Computed values

According to DFT-r2SCAN, Au substituting for Cu at the Σ5 (310)[001] symmetric tilt grain boundary in fcc Cu (one Au atom per 0.20 nm² of boundary, pulled along its normal at 0 K with the lateral lattice held, 40-site bicrystal 3.6 Å across at its narrowest with boundaries 12 Å apart, strain counted from the clean bicrystal's length, tension positive) (remark: not fully relaxed) has a normal stress σ at a strain of 19.5% of 11.4 GPa and a normal stress σ at a strain of 21% of 11.9 GPa.